formula	system	method	average effective coordination number of La	average bond length of La [Å]	average effective coordination number of Hf	average bond length of Hf [Å]	average effective coordination number of O	average bond length of O [Å]
polar o-HfO2 with 6.25% of the cations replaced by La and 1.56% of the O sites left vacant as compensation	clamped to the polar phase's (001) plane at -3% biaxial strain, in its own lowest orientation, one quasi-random Hf30La2O63 cell	r2SCAN+rVV10	6.4	2.379	6.6	2.121	3.3	2.125
(La, H)-codoped HfO2 in the antipolar Pbca structure (6.25% cation and 3.12% anion substitution, respectively)	stress-free, one quasi-random Hf30La2O62H2 cell	r2SCAN+rVV10	6.9	2.361	6.8	2.133	3.4	2.138